{"formula": "alpha-quartz silica", "sg": "P3_221", "case": "Fe_{i} center, charge +2, spin 2, about C1 symmetry, nucleus: O with 2 Si at 1.66 to 1.67 Å and 1 Fe at 2.25 Å, 2.25 Å from the atom with the most spin", "xc": "HSE", "¹⁷O HFC principal value Aii (lowest in magnitude) [MHz]": -5.97, "principal component of A(¹⁷O) with the second-largest magnitude [MHz]": -6.29, "oxygen-17 hyperfine interaction tensor eigenvalue farthest from zero [MHz]": -11.8, "core correction A1c to the ¹⁷O Fermi-contact hyperfine coupling [MHz]": 1.01}
{"formula": "anatase titanium dioxide", "case": "Fe_{Ti} center, charge -2, spin 2, about D2d symmetry, nucleus: O with 2 Ti at 1.87 to 1.88 Å and 1 Fe at 2.11 Å, 2.11 Å from the atom with the most spin, mean of 2 alike", "xc": "HSE", "¹⁷O HFC principal value Aii (lowest in magnitude) [MHz]": -7.54, "principal component of A(¹⁷O) with the second-largest magnitude [MHz]": -8.89, "oxygen-17 hyperfine interaction tensor eigenvalue farthest from zero [MHz]": -13.8, "core correction A1c to the ¹⁷O Fermi-contact hyperfine coupling [MHz]": 1.75}
{"formula": "HfSiO4", "sg": "I41/amd", "case": "vacancy of Si, charge 0, spin 1, about C1 symmetry, nucleus: O with 1 Si at 1.63 Å and 2 Hf at 2.15 to 2.23 Å, 3.28 Å from the atom with the most spin", "xc": "HSE", "remark": "a lower, rearranged state exists; the state is in doubt", "¹⁷O HFC principal value Aii (lowest in magnitude) [MHz]": -0.25, "principal component of A(¹⁷O) with the second-largest magnitude [MHz]": -0.27, "oxygen-17 hyperfine interaction tensor eigenvalue farthest from zero [MHz]": -4.25, "core correction A1c to the ¹⁷O Fermi-contact hyperfine coupling [MHz]": 0.87}
{"formula": "IGZO (InGaZnO4)", "sg": "P2/m", "case": "vanadium on the Ga site, Ga and Zn ordered in rows, charge +1, spin 1/2, about Cs symmetry, nucleus: O with 1 V at 1.71 Å and 2 Zn at 2.05 Å, 1.71 Å from the atom with the most spin", "xc": "HSE", "¹⁷O HFC principal value Aii (lowest in magnitude) [MHz]": 5.28, "principal component of A(¹⁷O) with the second-largest magnitude [MHz]": 7.35, "oxygen-17 hyperfine interaction tensor eigenvalue farthest from zero [MHz]": 11.5, "core correction A1c to the ¹⁷O Fermi-contact hyperfine coupling [MHz]": -8.31}
{"formula": "m-hafnia", "case": "Au_{i} center, charge 0, spin 1/2, about C1 symmetry, nucleus: O with 3 Hf at 2.03 to 2.16 Å, 2.71 Å from the atom with the most spin", "xc": "HSE", "remark": "this charge is never the stable one", "¹⁷O HFC principal value Aii (lowest in magnitude) [MHz]": -7.02, "principal component of A(¹⁷O) with the second-largest magnitude [MHz]": -7.08, "oxygen-17 hyperfine interaction tensor eigenvalue farthest from zero [MHz]": -32.5, "core correction A1c to the ¹⁷O Fermi-contact hyperfine coupling [MHz]": 6.88}
{"formula": "tetragonal SrTiO3", "sg": "I4/mcm", "case": "Al on Ti's site, charge +1, spin 1, about C1 symmetry, nucleus: O with 1 Al at 1.87 Å, 1 Ti at 2.04 Å and 4 Sr at 2.76 to 2.81 Å, 2.58 Å from the atom with the most spin", "xc": "HSE", "remark": "some of the distortion may be the host's own", "¹⁷O HFC principal value Aii (lowest in magnitude) [MHz]": 3.55, "principal component of A(¹⁷O) with the second-largest magnitude [MHz]": -21.3, "oxygen-17 hyperfine interaction tensor eigenvalue farthest from zero [MHz]": -27.3, "core correction A1c to the ¹⁷O Fermi-contact hyperfine coupling [MHz]": 15.8}
{"formula": "β-Ga2O3", "sg": "C2/m", "case": "C on O's site next to N on O's site, charge 0, spin 1/2, on the O site with 3 Ga at a mean 1.87 Å and the O site with 3 Ga at a mean 1.87 Å, about Cs symmetry, nucleus: O with 3 Ga at 1.84 to 1.96 Å, 3.11 Å from the atom with the most spin, mean of 2 alike", "xc": "HSE", "remark": "this charge is never the stable one", "¹⁷O HFC principal value Aii (lowest in magnitude) [MHz]": -11.7, "principal component of A(¹⁷O) with the second-largest magnitude [MHz]": -11.9, "oxygen-17 hyperfine interaction tensor eigenvalue farthest from zero [MHz]": -27.4, "core correction A1c to the ¹⁷O Fermi-contact hyperfine coupling [MHz]": 3.98}
{"formula": "alpha-Al2O3", "sg": "R-3c", "case": "C on Al's site next to a vacancy of Al, charge 0, spin 1, about C1 symmetry, nucleus: O with 4 Al at 1.86 to 2.04 Å, 6.26 Å from the atom with the most spin", "xc": "HSE", "remark": "the ground state is unsure", "¹⁷O HFC principal value Aii (lowest in magnitude) [MHz]": -2.59, "principal component of A(¹⁷O) with the second-largest magnitude [MHz]": -2.61, "oxygen-17 hyperfine interaction tensor eigenvalue farthest from zero [MHz]": -35.9, "core correction A1c to the ¹⁷O Fermi-contact hyperfine coupling [MHz]": 9.08}
{"formula": "zinc oxide (ZnO)", "case": "V_{Zn} center, charge 0, spin 1, about Cs symmetry, nucleus: O with 3 Zn at 2.00 to 2.01 Å, with the most spin, mean of 2 alike", "xc": "HSE", "¹⁷O HFC principal value Aii (lowest in magnitude) [MHz]": 34.8, "principal component of A(¹⁷O) with the second-largest magnitude [MHz]": 34.9, "oxygen-17 hyperfine interaction tensor eigenvalue farthest from zero [MHz]": -152, "core correction A1c to the ¹⁷O Fermi-contact hyperfine coupling [MHz]": 53.6}
{"formula": "HfZrO4", "sg": "Pc", "case": "Ti on Hf's site, polar orthorhombic phase, Hf and Zr in alternate (001) planes, charge +2, spin 1, about C1 symmetry, nucleus: O with 2 Zr at 2.19 to 2.31 Å, 1 Ti at 2.21 Å and 1 O at 2.49 Å, with the most spin", "xc": "HSE", "remark": "a lower, rearranged state exists", "¹⁷O HFC principal value Aii (lowest in magnitude) [MHz]": 38.4, "principal component of A(¹⁷O) with the second-largest magnitude [MHz]": 40.3, "oxygen-17 hyperfine interaction tensor eigenvalue farthest from zero [MHz]": -150, "core correction A1c to the ¹⁷O Fermi-contact hyperfine coupling [MHz]": 54.6}